r2SCAN meta-GGA gives substitutional Rh on the Ga site (RhGa) in indium gallium zinc oxide (#10) (Ga/Zn row ordering, q = +2) (remark: such values missed their lab check) an O 1s binding energy shift relative to defect-free bulk in the initial-state approximation (single atom 1.8 Å from the defect centre) of 2.58 eV, an initial-state O 1s core-level binding-energy shift relative to the perfect crystal, averaged over 2 atoms 1.9 Å from the defect center of 2.17 eV, an O 1s binding energy shift relative to defect-free bulk in the initial-state approximation (single atom 2.0 Å from the defect centre) of 1.25 eV and an O 1s binding energy shift relative to defect-free bulk in the initial-state approximation (single atom 2.1 Å from the defect centre) of 1.64 eV.

r2SCAN meta-GGA gives the As-S pair (AsSi–SO) in low quartz (silicon dioxide) (q = +1) (remark: such values missed their lab check) an O 1s binding energy shift relative to defect-free bulk in the initial-state approximation (single atom 2.2 Å from the defect centre) of 2.13 eV, an O 1s binding energy shift relative to defect-free bulk in the initial-state approximation (single atom 2.3 Å from the defect centre) of 2.23 eV, an O 1s binding energy shift relative to defect-free bulk in the initial-state approximation (single atom 2.4 Å from the defect centre) of 2.36 eV, a Si 2p binding energy shift relative to defect-free bulk in the initial-state approximation (single atom 2.7 Å from the defect centre) of 1.23 eV, an O 1s binding energy shift relative to defect-free bulk in the initial-state approximation (single atom 3.1 Å from the defect centre) of 0.99 eV and a Si 2p binding energy shift relative to defect-free bulk in the initial-state approximation (single atom 3.2 Å from the defect centre) of 1.17 eV.

r2SCAN meta-GGA predicts that C on Al's site next to Ga on Al's site in alpha-Al2O3 (R-3c) (charge +1) (remark: such values missed their lab check) has an initial-state O 1s core-level binding energy shift relative to the pristine crystal for an atom 2.7 Å from the defect center (higher value of 2 inequivalent site types at that distance) of 2.91 eV, an O 1s binding energy shift relative to defect-free bulk in the initial-state approximation (single atom 2.8 Å from the defect centre) of 0.62 eV, an O 1s binding energy shift relative to defect-free bulk in the initial-state approximation (single atom 3.1 Å from the defect centre) of 0.55 eV, an O 1s binding energy shift relative to defect-free bulk in the initial-state approximation (single atom 3.2 Å from the defect centre) of -0.92 eV, an O 1s binding energy shift relative to defect-free bulk in the initial-state approximation (single atom 3.3 Å from the defect centre) of 0.50 eV and an O 1s binding energy shift relative to defect-free bulk in the initial-state approximation (single atom 3.6 Å from the defect centre) of 0.56 eV.

r2SCAN meta-GGA predicts that the vacancy-H pair (V_O–H_i) in hafnium zirconate (#7) (ferroelectric orthorhombic phase with alternating (001) planes of Hf and Zr, q = -3, at the O site neighboring 2 Zr at 2.04–2.16 Å and 1 Hf at 2.13 Å) (remark: such values missed their lab check) has an O 1s binding energy shift relative to defect-free bulk in the initial-state approximation (single atom 2.4 Å from the defect centre) of -0.35 eV, an initial-state O 1s core-level shift (CLS, binding-energy scale) from the perfect lattice for one atom in the shell 2.7 Å from the defect center, ranked 3rd of the shell's 3 site classes by decreasing value of -0.67 eV, an oxygen 1s initial-state chemical shift in binding energy, referenced to the perfect lattice, for the atom with the 2nd highest value among 3 distinct kinds lying 2.7 Å from the centre of the defect of -0.49 eV, an average O 1s BE shift vs. the defect-free crystal in the initial-state approximation (2 atoms 2.7 Å from the defect centre, highest-valued of 3 groups at this distance) of -0.34 eV, an initial-state O 1s BE shift vs. pristine bulk (one atom at 2.9 Å from the defect center, lower-valued of 2 distinct environments there) of -0.33 eV and an initial-state O 1s core-level binding energy shift relative to the pristine crystal for an atom 2.9 Å from the defect center (higher value of 2 inequivalent site types at that distance) of -0.26 eV.

r2SCAN meta-GGA predicts that the Ga-vacancy pair (GaIn–VIn) in bixbyite indium sesquioxide (#206) (-3 charge state, at the In site coordinated by 6 O (2.18 Å) and the one coordinated by 6 O (2.13–2.23 Å)) (remark: such values missed their lab check) has an O 1s binding energy shift relative to defect-free bulk in the initial-state approximation (single atom 3.3 Å from the defect centre) of -1.78 eV, an O 1s binding energy shift relative to defect-free bulk in the initial-state approximation (single atom 3.7 Å from the defect centre) of -0.80 eV, an O 1s binding energy shift relative to defect-free bulk in the initial-state approximation (single atom 3.8 Å from the defect centre) of -0.81 eV and an O 1s binding energy shift relative to defect-free bulk in the initial-state approximation (single atom 4.3 Å from the defect centre) of -1.82 eV.

r2SCAN meta-GGA gives a Zr vacancy (VZr) in zirconium orthosilicate (#141) (q = -2) (remark: such values missed their lab check) an O 1s binding energy shift relative to defect-free bulk in the initial-state approximation (single atom 2.6 Å from the defect centre) of -1.42 eV, an initial-state Si 2p BE shift vs. pristine bulk (one atom at 3.0 Å from the defect center, lower-valued of 2 distinct environments there) of -0.99 eV, an initial-state Si 2p core-level binding energy shift relative to the pristine crystal for an atom 3.0 Å from the defect center (higher value of 2 inequivalent site types at that distance) of -0.35 eV, a Si 2p binding energy shift relative to defect-free bulk in the initial-state approximation (single atom 3.5 Å from the defect centre) of -0.20 eV and a Si 2p binding energy shift relative to defect-free bulk in the initial-state approximation (single atom 3.6 Å from the defect centre) of -0.82 eV.

r2SCAN meta-GGA predicts that substitutional Ru on the Zr site (RuZr) in monoclinic zirconium oxide (q = -2) (remark: such values missed their lab check) has an O 1s binding energy shift relative to defect-free bulk in the initial-state approximation (single atom 2.0 Å from the defect centre) of -0.19 eV, an initial-state O 1s core-level shift (CLS, binding-energy scale) from the perfect lattice for one atom in the shell 2.1 Å from the defect center, ranked 3rd of the shell's 3 site classes by decreasing value of -0.48 eV, an oxygen 1s initial-state chemical shift in binding energy, referenced to the perfect lattice, for the atom with the 2nd highest value among 3 distinct kinds lying 2.1 Å from the centre of the defect of -0.22 eV, an initial-state O 1s BE shift vs. pristine bulk (one atom at 2.1 Å from the defect center, highest-valued of 3 distinct environments there) of -0.06 eV, an O 1s binding energy shift relative to defect-free bulk in the initial-state approximation (single atom 2.2 Å from the defect centre) of -0.49 eV and an O 1s binding energy shift relative to defect-free bulk in the initial-state approximation (single atom 2.3 Å from the defect centre) of -0.60 eV.

r2SCAN meta-GGA gives substitutional Ti on the Sn site (TiSn) in rutile stannic oxide (#136) (q = 0) (remark: such values missed their lab check) an average initial-state O 1s core-level shift (CLS, binding-energy scale) from pristine bulk for 3 atoms in the shell 2.0 Å from the defect center, lower in value of the shell's 2 environments of -0.09 eV, an initial-state O 1s core-level binding energy shift relative to the pristine crystal, averaged over 3 atoms at 2.0 Å from the defect center (higher value of 2 inequivalent site types at that distance) of -0.05 eV, an initial-state O 1s core-level binding-energy shift relative to the perfect crystal, averaged over 4 atoms 3.6 Å from the defect center of -0.04 eV and an initial-state O 1s core-level binding-energy shift relative to the perfect crystal, averaged over 4 atoms 3.8 Å from the defect center of 0.07 eV.

r2SCAN meta-GGA predicts that an O vacancy (VO) in cubic scandium(III) oxide (q = +2) (remark: such values missed their lab check) has an O 1s binding energy shift relative to defect-free bulk in the initial-state approximation (single atom 4.1 Å from the defect centre) of 0.67 eV, an O 1s binding energy shift relative to defect-free bulk in the initial-state approximation (single atom 4.2 Å from the defect centre) of 0.71 eV, an initial-state O 1s BE shift vs. pristine bulk (one atom at 4.3 Å from the defect center, lower-valued of 2 distinct environments there) of 0.67 eV and an initial-state O 1s core-level binding energy shift relative to the pristine crystal for an atom 4.3 Å from the defect center (higher value of 2 inequivalent site types at that distance) of 0.75 eV.

r2SCAN meta-GGA gives substitutional F on the O site (FO) in monoclinic hafnium dioxide (q = -1, 3-fold coordinated O site, host O–Hf bond lengths 2.04–2.14 Å) (remark: such values missed their lab check) an initial-state O 1s BE shift vs. pristine bulk (one atom at 2.5 Å from the defect center, lower-valued of 2 distinct environments there) of 0.01 eV, an initial-state O 1s core-level binding energy shift relative to the pristine crystal for an atom 2.5 Å from the defect center (higher value of 2 inequivalent site types at that distance) of 0.07 eV, an initial-state O 1s BE shift vs. pristine bulk (one atom at 2.7 Å from the defect center, lower-valued of 2 distinct environments there) of -0.28 eV, an initial-state O 1s core-level binding energy shift relative to the pristine crystal for an atom 2.7 Å from the defect center (higher value of 2 inequivalent site types at that distance) of -0.04 eV, an initial-state O 1s BE shift vs. pristine bulk (one atom at 2.8 Å from the defect center, lower-valued of 2 distinct environments there) of -0.10 eV and an initial-state O 1s core-level binding energy shift relative to the pristine crystal for an atom 2.8 Å from the defect center (higher value of 2 inequivalent site types at that distance) of -0.03 eV.

r2SCAN meta-GGA gives substitutional In on the Ga site (InGa) in beta-gallia (#12) (q = 0, 6-fold coordinated Ga site, host Ga–O bond lengths 1.94–2.07 Å) (remark: such values missed their lab check) an initial-state O 1s core-level binding-energy shift relative to the perfect crystal, averaged over 3 atoms 2.1 Å from the defect center of -0.10 eV, an initial-state O 1s core-level binding-energy shift relative to the perfect crystal, averaged over 3 atoms 2.2 Å from the defect center of -0.04 eV, an O 1s binding energy shift relative to defect-free bulk in the initial-state approximation (single atom 3.3 Å from the defect centre) of 0.15 eV, an O 1s binding energy shift relative to defect-free bulk in the initial-state approximation (single atom 3.5 Å from the defect centre) of 0.08 eV and an O 1s binding energy shift relative to defect-free bulk in the initial-state approximation (single atom 3.6 Å from the defect centre) of 0.05 eV.

r2SCAN meta-GGA predicts that H in an interstitial position (H_i) in sinoite (disilicon dinitride oxide) (q = -1) (remark: such values missed their lab check) has an O 1s binding energy shift relative to defect-free bulk in the initial-state approximation (single atom 2.2 Å from the defect centre) of -1.37 eV, an average initial-state N 1s core-level shift (CLS, binding-energy scale) from pristine bulk for 2 atoms in the shell 2.4 Å from the defect center, lower in value of the shell's 2 environments of -1.14 eV, an initial-state N 1s core-level binding energy shift relative to the pristine crystal for an atom 2.4 Å from the defect center (higher value of 2 inequivalent site types at that distance) of -0.69 eV, an O 1s binding energy shift relative to defect-free bulk in the initial-state approximation (single atom 2.6 Å from the defect centre) of -0.53 eV, a N 1s binding energy shift relative to defect-free bulk in the initial-state approximation (single atom 3.1 Å from the defect centre) of -0.55 eV and a N 1s binding energy shift relative to defect-free bulk in the initial-state approximation (single atom 3.3 Å from the defect centre) of -0.36 eV.

r2SCAN meta-GGA predicts that substitutional Zn on the Ti site (ZnTi) in rutile (titania) (q = 0) (remark: such values missed their lab check) has an O 1s binding energy shift relative to defect-free bulk in the initial-state approximation (single atom 3.5 Å from the defect centre) of -0.08 eV, an O 1s binding energy shift relative to defect-free bulk in the initial-state approximation (single atom 3.6 Å from the defect centre) of 0.25 eV, an O 1s binding energy shift relative to defect-free bulk in the initial-state approximation (single atom 4.3 Å from the defect centre) of 2.29 eV and an O 1s binding energy shift relative to defect-free bulk in the initial-state approximation (single atom 4.7 Å from the defect centre) of 0.19 eV.